Q: What does revPBE+D3(BJ) give for InAgRb2Br3Cl3 (space group No. 42) (remark: doubtful: the cell and its end members may not have kept one structure)?
A: The energy of mixing from Rb2AgInBr6 and Rb2AgInCl6 in the Fm-3m structure is 4.467 meV/atom.